Relaxed structures from a DFT study of interstitial Cr at the Frank partial of vacancy type in Si (Fd-3m)

They can include metastable forms and reference structures, such as a clean host or a free molecule. Learned potentials proposed many of the starting structures, and made any amorphous part.

The defect in the perfect supercell (CrSi576, charge -1, net moment 3 μB), relaxed in r2SCAN:
577
Lattice="20.0042 -18.8602 0 20.0042 18.8602 0 0 0 15.3993" pbc="T T T"
Si 20.004 -16.504 0.001
Si 22.227 -15.718 0.002
Si 15.559 -13.359 0.001
Si 22.225 -13.36 0.001
Si 17.781 -12.573 0.001
Si 24.448 -12.573 0.002
Si 11.114 -10.215 0.001
Si 17.78 -10.215 0.001
Si 24.438 -10.216 0.004
Si 13.336 -9.43 0.001
Si 20.002 -9.429 0.001
Si 26.656 -9.423 0.014
Si 13.337 -7.072 0.001
Si 20.003 -7.072 0
Si 26.668 -7.067 0
Si 8.892 -6.286 0.001
Si 15.559 -6.287 0.001
Si 22.225 -6.285 0
Si 28.891 -6.283 0.005
Si 8.892 -3.928 0.001
Si 15.559 -3.929 0.001
Si 22.225 -3.928 0
Si 28.888 -3.926 0.001
Si 35.564 -3.933 0.003
Si 4.447 -3.143 0.001
Si 11.115 -3.143 0.001
Si 17.782 -3.144 0
Si 24.448 -3.142 0
Si 31.106 -3.131 0.014
Si 4.447 -0.785 0.001
Si 11.115 -0.785 0
Si 17.782 -0.787 0
Si 24.448 -0.785 0
Si 31.114 -0.775 0.003
Si 37.786 -0.788 0.001
Si 0 -0.002 0.001
Si 6.67 0.001 0.001
Si 13.338 0 0
Si 20.005 0 0
Si 26.671 0.002 0
Si 33.34 0.002 0.002
Si 6.67 2.359 0.001
Si 13.339 2.357 0
Si 20.005 2.357 -0.001
Si 26.672 2.359 0
Si 33.34 2.359 0.001
Si 8.895 3.144 0
Si 15.562 3.142 -0.001
Si 22.228 3.144 -0.001
Si 28.894 3.145 0
Si 35.563 3.144 0.001
Si 8.895 5.503 0.003
Si 22.229 5.502 -0.001
Si 28.895 5.503 0
Si 24.451 6.288 0
Si 31.118 6.287 0.001
Si 11.11 8.642 0.003
Si 24.452 8.646 0.001
Si 20.01 9.43 0.001
Si 26.674 9.431 0.001
Si 13.344 11.796 0.009
Si 20.008 11.787 0.001
Si 26.674 11.789 0.001
Si 22.229 12.573 0.002
Si 22.229 14.931 0.001
Si 17.783 15.714 0.002
Si 13.393 9.397 0.077
Si 18.893 -15.717 1.926
Si 18.892 -13.36 1.926
Si 25.561 -13.358 1.926
Si 14.448 -12.573 1.926
Si 21.114 -12.573 1.926
Si 14.447 -10.215 1.926
Si 21.111 -10.216 1.927
Si 27.783 -10.215 1.926
Si 10.003 -9.43 1.926
Si 16.669 -9.43 1.926
Si 23.331 -9.428 1.929
Si 30.003 -9.42 1.921
Si 10.003 -7.072 1.926
Si 16.67 -7.072 1.925
Si 23.335 -7.071 1.926
Si 30 -7.067 1.927
Si 12.226 -6.286 1.926
Si 18.892 -6.287 1.925
Si 25.556 -6.283 1.926
Si 32.219 -6.284 1.923
Si 5.559 -3.929 1.926
Si 12.226 -3.929 1.925
Si 18.893 -3.93 1.925
Si 25.557 -3.926 1.926
Si 32.228 -3.926 1.927
Si 7.781 -3.143 1.926
Si 14.448 -3.143 1.926
Si 21.114 -3.143 1.925
Si 27.779 -3.139 1.926
Si 34.451 -3.144 1.926
Si 1.113 -0.787 1.926
Si 7.781 -0.785 1.926
Si 14.449 -0.786 1.925
Si 21.115 -0.786 1.924
Si 27.781 -0.783 1.926
Si 34.452 -0.786 1.926
Si 3.335 0 1.926
Si 10.004 0 1.926
Si 16.671 -0.001 1.925
Si 23.338 0.001 1.925
Si 30.003 0.006 1.928
Si 36.674 -0.001 1.926
Si 3.335 2.358 1.926
Si 10.004 2.357 1.926
Si 16.672 2.356 1.924
Si 23.339 2.358 1.924
Si 30.005 2.362 1.926
Si 36.674 2.357 1.926
Si 5.558 3.144 1.926
Si 12.227 3.144 1.924
Si 18.894 3.144 1.924
Si 25.561 3.145 1.925
Si 32.228 3.144 1.926
Si 12.224 5.502 1.924
Si 18.895 5.501 1.923
Si 25.562 5.502 1.925
Si 32.229 5.502 1.926
Si 7.78 6.289 1.925
Si 14.453 6.267 1.927
Si 21.118 6.288 1.924
Si 27.785 6.288 1.926
Si 21.121 8.645 1.926
Si 27.786 8.646 1.925
Si 16.691 9.433 1.928
Si 23.342 9.431 1.926
Si 16.673 11.789 1.927
Si 23.341 11.788 1.926
Si 18.897 12.572 1.927
Si 25.563 12.574 1.927
Si 18.895 14.93 1.927
Si 21.117 15.716 1.926
Si 14.481 8.62 1.982
Si 26.669 -9.427 3.849
Si 26.668 -7.07 3.85
Si 15.559 -3.93 3.85
Si 17.782 -3.145 3.85
Si 17.783 -0.788 3.849
Si 24.448 -0.784 3.85
Si 13.337 0 3.85
Si 20.004 0 3.849
Si 13.337 2.358 3.85
Si 20.006 2.358 3.848
Si 8.892 3.144 3.85
Si 22.228 3.144 3.849
Si 8.89 5.502 3.85
Si 22.229 5.502 3.849
Si 11.112 6.289 3.848
Si 17.786 6.286 3.849
Si 24.452 6.288 3.85
Si 11.107 8.646 3.847
Si 24.454 8.645 3.85
Si 13.334 11.794 3.847
Si 15.558 12.575 3.849
Si 20.005 -16.503 3.851
Si 22.227 -15.717 3.851
Si 15.559 -13.36 3.851
Si 22.227 -13.359 3.85
Si 17.781 -12.574 3.851
Si 24.449 -12.572 3.85
Si 11.115 -10.215 3.85
Si 17.779 -10.216 3.851
Si 24.447 -10.215 3.85
Si 13.336 -9.43 3.85
Si 20 -9.43 3.852
Si 13.337 -7.072 3.85
Si 20.002 -7.072 3.85
Si 8.893 -6.286 3.851
Si 15.559 -6.287 3.85
Si 22.223 -6.286 3.851
Si 28.889 -6.282 3.851
Si 8.893 -3.929 3.851
Si 22.225 -3.928 3.85
Si 28.891 -3.925 3.85
Si 35.563 -3.929 3.851
Si 4.447 -3.144 3.851
Si 11.115 -3.144 3.851
Si 24.447 -3.141 3.85
Si 31.114 -3.14 3.85
Si 4.447 -0.786 3.851
Si 11.115 -0.786 3.85
Si 31.116 -0.783 3.851
Si 37.786 -0.787 3.85
Si 0.001 -0.001 3.851
Si 6.67 0 3.851
Si 26.67 0.003 3.85
Si 33.339 0 3.85
Si 6.669 2.358 3.85
Si 26.671 2.36 3.85
Si 33.34 2.358 3.85
Si 15.562 3.138 3.851
Si 28.894 3.147 3.851
Si 35.563 3.143 3.851
Si 15.565 5.494 3.854
Si 28.895 5.503 3.851
Si 31.118 6.288 3.851
Si 17.792 8.643 3.855
Si 13.327 9.437 3.863
Si 20.012 9.43 3.852
Si 26.675 9.431 3.851
Si 20.008 11.788 3.852
Si 26.675 11.789 3.851
Si 22.23 12.573 3.852
Si 22.229 14.931 3.851
Si 17.782 15.716 3.851
Si 18.893 -15.717 5.776
Si 18.893 -13.36 5.775
Si 25.561 -13.359 5.775
Si 14.448 -12.574 5.775
Si 21.116 -12.573 5.775
Si 14.447 -10.216 5.775
Si 21.113 -10.216 5.775
Si 27.779 -10.214 5.774
Si 10.004 -9.43 5.776
Si 16.669 -9.43 5.776
Si 23.335 -9.429 5.774
Si 30.001 -9.428 5.774
Si 10.004 -7.072 5.776
Si 16.669 -7.073 5.775
Si 23.335 -7.071 5.774
Si 30.002 -7.07 5.774
Si 12.226 -6.287 5.776
Si 18.891 -6.287 5.775
Si 25.556 -6.285 5.774
Si 32.224 -6.283 5.774
Si 5.559 -3.929 5.776
Si 12.226 -3.93 5.775
Si 18.892 -3.93 5.775
Si 25.558 -3.927 5.774
Si 32.226 -3.926 5.775
Si 7.782 -3.143 5.776
Si 14.448 -3.144 5.775
Si 21.114 -3.143 5.775
Si 27.78 -3.14 5.774
Si 34.45 -3.143 5.775
Si 1.113 -0.787 5.775
Si 7.781 -0.786 5.775
Si 14.449 -0.787 5.774
Si 21.115 -0.785 5.774
Si 27.781 -0.783 5.775
Si 34.451 -0.786 5.775
Si 3.335 0 5.776
Si 10.004 0 5.775
Si 16.672 -0.004 5.774
Si 23.337 0.002 5.774
Si 30.004 0.003 5.775
Si 36.674 -0.001 5.775
Si 3.335 2.357 5.775
Si 10.003 2.358 5.774
Si 16.674 2.352 5.774
Si 23.338 2.359 5.774
Si 30.005 2.36 5.775
Si 36.675 2.357 5.775
Si 5.558 3.144 5.775
Si 12.225 3.144 5.774
Si 18.895 3.143 5.774
Si 25.56 3.146 5.775
Si 32.228 3.144 5.775
Si 12.224 5.502 5.773
Si 18.897 5.5 5.774
Si 25.562 5.503 5.775
Si 32.229 5.501 5.775
Si 7.778 6.288 5.774
Si 14.447 6.285 5.773
Si 21.12 6.287 5.774
Si 27.784 6.289 5.775
Si 14.451 8.644 5.774
Si 21.124 8.644 5.775
Si 27.786 8.646 5.776
Si 16.673 9.432 5.775
Si 23.345 9.431 5.775
Si 16.67 11.789 5.775
Si 23.342 11.788 5.776
Si 18.893 12.573 5.775
Si 25.564 12.574 5.776
Si 18.894 14.931 5.775
Si 21.117 15.716 5.776
Si 20.005 -16.503 7.7
Si 22.227 -15.717 7.7
Si 15.559 -13.36 7.7
Si 22.227 -13.359 7.7
Si 17.781 -12.574 7.7
Si 24.449 -12.572 7.7
Si 11.115 -10.215 7.701
Si 17.78 -10.216 7.7
Si 24.446 -10.215 7.698
Si 13.337 -9.43 7.701
Si 20.001 -9.43 7.699
Si 26.667 -9.428 7.698
Si 13.337 -7.073 7.701
Si 20.002 -7.073 7.699
Si 26.668 -7.07 7.698
Si 8.893 -6.287 7.701
Si 15.559 -6.287 7.7
Si 22.223 -6.286 7.699
Si 28.889 -6.283 7.697
Si 8.893 -3.929 7.701
Si 15.56 -3.93 7.7
Si 22.225 -3.929 7.699
Si 28.891 -3.926 7.699
Si 35.563 -3.929 7.7
Si 4.447 -3.144 7.7
Si 11.115 -3.144 7.7
Si 17.782 -3.145 7.7
Si 24.447 -3.142 7.699
Si 31.113 -3.141 7.699
Si 4.447 -0.786 7.7
Si 11.116 -0.787 7.699
Si 17.783 -0.788 7.699
Si 24.448 -0.784 7.699
Si 31.116 -0.784 7.699
Si 37.786 -0.787 7.7
Si 0 -0.001 7.7
Si 6.67 0 7.7
Si 13.338 -0.001 7.699
Si 20.005 0 7.699
Si 26.67 0.003 7.699
Si 33.339 0 7.7
Si 6.669 2.358 7.7
Si 13.338 2.357 7.698
Si 20.006 2.357 7.699
Si 26.671 2.36 7.699
Si 33.34 2.357 7.7
Si 8.892 3.144 7.699
Si 15.561 3.138 7.696
Si 22.228 3.144 7.7
Si 28.893 3.146 7.699
Si 35.563 3.143 7.7
Si 8.89 5.501 7.698
Si 15.565 5.494 7.692
Si 22.229 5.502 7.7
Si 28.895 5.503 7.7
Si 11.112 6.288 7.699
Si 17.786 6.286 7.698
Si 24.451 6.288 7.7
Si 31.118 6.287 7.7
Si 11.107 8.645 7.7
Si 17.792 8.643 7.694
Si 24.453 8.645 7.701
Si 13.327 9.435 7.688
Si 20.012 9.431 7.698
Si 26.675 9.431 7.701
Si 13.334 11.791 7.7
Si 20.007 11.788 7.699
Si 26.675 11.789 7.701
Si 15.558 12.574 7.701
Si 22.229 12.574 7.7
Si 22.229 14.931 7.7
Si 17.782 15.716 7.7
Si 18.893 -15.718 9.625
Si 18.892 -13.36 9.625
Si 25.562 -13.359 9.624
Si 14.448 -12.573 9.625
Si 21.115 -12.574 9.625
Si 14.448 -10.216 9.625
Si 21.111 -10.216 9.624
Si 27.779 -10.216 9.62
Si 10.003 -9.43 9.626
Si 16.67 -9.43 9.625
Si 23.331 -9.429 9.621
Si 29.999 -9.423 9.625
Si 10.004 -7.072 9.626
Si 16.67 -7.073 9.625
Si 23.334 -7.071 9.623
Si 29.999 -7.069 9.62
Si 12.226 -6.287 9.626
Si 18.892 -6.287 9.625
Si 25.555 -6.284 9.622
Si 32.218 -6.287 9.625
Si 5.558 -3.929 9.625
Si 12.226 -3.93 9.625
Si 18.893 -3.93 9.624
Si 25.557 -3.927 9.623
Si 32.227 -3.928 9.622
Si 7.781 -3.143 9.625
Si 14.449 -3.144 9.625
Si 21.115 -3.143 9.624
Si 27.779 -3.141 9.623
Si 34.45 -3.145 9.625
Si 1.112 -0.787 9.625
Si 7.781 -0.786 9.625
Si 14.449 -0.787 9.623
Si 21.116 -0.786 9.624
Si 27.781 -0.784 9.623
Si 34.451 -0.787 9.624
Si 3.335 0 9.625
Si 10.004 -0.001 9.624
Si 16.672 -0.001 9.623
Si 23.338 0.001 9.624
Si 30.002 0.005 9.621
Si 36.674 -0.001 9.625
Si 3.335 2.357 9.625
Si 10.005 2.356 9.623
Si 16.672 2.356 9.623
Si 23.338 2.358 9.624
Si 30.004 2.361 9.624
Si 36.674 2.357 9.625
Si 5.558 3.144 9.625
Si 12.227 3.142 9.623
Si 18.894 3.143 9.624
Si 25.561 3.145 9.625
Si 32.228 3.144 9.625
Si 12.225 5.5 9.621
Si 18.896 5.501 9.624
Si 25.562 5.502 9.625
Si 32.229 5.501 9.625
Si 7.78 6.288 9.623
Si 14.453 6.266 9.62
Si 21.118 6.287 9.624
Si 27.784 6.288 9.625
Si 14.482 8.62 9.569
Si 21.119 8.645 9.625
Si 27.785 8.646 9.626
Si 16.691 9.433 9.623
Si 23.341 9.431 9.625
Si 16.672 11.789 9.624
Si 23.34 11.788 9.625
Si 18.895 12.572 9.625
Si 25.563 12.574 9.625
Si 18.894 14.93 9.624
Si 21.117 15.716 9.625
Si 22.226 -13.36 11.55
Si 24.448 -12.574 11.548
Si 24.438 -10.216 11.546
Si 20.003 -9.43 11.55
Si 26.656 -9.424 11.535
Si 20.003 -7.072 11.55
Si 26.666 -7.068 11.547
Si 22.225 -6.286 11.549
Si 28.889 -6.285 11.542
Si 15.56 -3.929 11.55
Si 22.226 -3.928 11.549
Si 28.888 -3.928 11.548
Si 35.564 -3.933 11.547
Si 11.115 -3.144 11.55
Si 17.782 -3.144 11.549
Si 24.447 -3.142 11.549
Si 31.105 -3.133 11.536
Si 11.116 -0.786 11.549
Si 17.783 -0.787 11.549
Si 24.448 -0.785 11.549
Si 31.114 -0.776 11.546
Si 37.785 -0.788 11.55
Si 6.67 0.001 11.55
Si 13.339 -0.001 11.549
Si 20.005 0 11.549
Si 26.67 0.001 11.549
Si 33.34 0.001 11.549
Si 6.67 2.359 11.549
Si 13.339 2.356 11.548
Si 20.006 2.358 11.549
Si 26.672 2.359 11.549
Si 33.34 2.358 11.55
Si 8.895 3.144 11.548
Si 15.562 3.14 11.549
Si 22.228 3.144 11.549
Si 28.894 3.145 11.549
Si 8.895 5.502 11.546
Si 15.565 5.497 11.549
Si 22.229 5.502 11.549
Si 28.895 5.502 11.55
Si 17.786 6.286 11.549
Si 24.451 6.288 11.549
Si 11.106 8.639 11.539
Si 24.452 8.646 11.55
Si 13.386 9.393 11.472
Si 13.341 11.795 11.539
Si 20.007 11.787 11.549
Si 22.229 12.573 11.55
Si 17.782 15.714 11.55
Si 20.004 -16.504 11.55
Si 22.227 -15.718 11.55
Si 15.559 -13.359 11.55
Si 17.782 -12.573 11.55
Si 11.114 -10.215 11.55
Si 17.781 -10.216 11.55
Si 13.336 -9.43 11.55
Si 13.337 -7.073 11.55
Si 8.892 -6.286 11.55
Si 15.559 -6.287 11.55
Si 8.892 -3.929 11.55
Si 4.447 -3.143 11.55
Si 4.447 -0.786 11.55
Si 0 -0.002 11.55
Si 35.563 3.144 11.55
Si 11.121 6.286 11.551
Si 31.118 6.287 11.55
Si 17.788 8.643 11.552
Si 20.009 9.43 11.55
Si 26.674 9.431 11.55
Si 26.673 11.789 11.55
Si 15.564 12.567 11.555
Si 22.228 14.931 11.55
Si 18.894 -15.716 13.476
Si 18.893 -13.359 13.475
Si 25.553 -13.365 13.474
Si 14.447 -12.573 13.475
Si 21.116 -12.573 13.475
Si 14.447 -10.216 13.475
Si 21.113 -10.215 13.475
Si 27.713 -10.241 13.474
Si 29.903 -9.456 13.47
Si 10.003 -9.43 13.475
Si 16.669 -9.43 13.475
Si 23.334 -9.428 13.475
Si 10.003 -7.072 13.475
Si 16.67 -7.072 13.475
Si 23.336 -7.071 13.474
Si 29.985 -7.06 13.473
Si 12.225 -6.287 13.475
Si 18.892 -6.287 13.475
Si 25.558 -6.284 13.473
Si 32.22 -6.187 13.475
Si 5.558 -3.929 13.475
Si 12.226 -3.929 13.475
Si 18.893 -3.929 13.475
Si 25.557 -3.927 13.474
Si 32.228 -3.858 13.475
Si 7.781 -3.143 13.475
Si 14.448 -3.144 13.475
Si 21.115 -3.143 13.474
Si 27.779 -3.142 13.474
Si 34.469 -3.136 13.475
Si 1.111 -0.788 13.475
Si 7.782 -0.785 13.475
Si 14.449 -0.786 13.474
Si 21.115 -0.785 13.474
Si 27.781 -0.785 13.474
Si 34.454 -0.778 13.475
Si 3.334 -0.002 13.475
Si 10.004 0 13.474
Si 16.672 -0.002 13.474
Si 23.337 0.001 13.474
Si 30.003 0.002 13.474
Si 36.677 0.002 13.475
Si 3.333 2.355 13.475
Si 10.005 2.358 13.474
Si 16.673 2.355 13.473
Si 23.339 2.358 13.474
Si 30.005 2.36 13.474
Si 36.675 2.359 13.475
Si 5.555 3.139 13.475
Si 12.229 3.14 13.473
Si 18.895 3.143 13.474
Si 25.561 3.145 13.474
Si 32.228 3.144 13.475
Si 12.229 5.496 13.472
Si 18.897 5.5 13.473
Si 25.562 5.502 13.474
Si 32.229 5.501 13.475
Si 7.776 6.267 13.474
Si 14.448 6.281 13.471
Si 21.118 6.287 13.474
Si 27.784 6.288 13.475
Si 14.466 8.634 13.473
Si 21.12 8.645 13.475
Si 27.784 8.646 13.475
Si 16.677 9.433 13.475
Si 23.341 9.431 13.475
Cr 12.222 10.215 13.477
Si 16.678 11.787 13.475
Si 23.34 11.788 13.475
Si 18.898 12.572 13.475
Si 25.562 12.574 13.475
Si 18.894 14.929 13.475
Si 21.116 15.715 13.475
Si 15.564 5.499 15.395
Si 11.121 6.287 15.392
Si 17.785 6.286 15.397
Si 17.788 8.643 15.397
Si 15.566 12.568 15.396
